DFT-PBEsol run on Y2PdCd [P4/mmm] finished: elastic tensor component C13 = 63.23 GPa, elastic tensor component C33 = 93.59 GPa, elastic tensor component C44 = 35.11 GPa, unscreened plasma energy averaged over polarisation directions = 4.335 eV, in-plane Drude plasma frequency = 4.494 eV, intraband plasma frequency ωp (E ∥ c) = 3.998 eV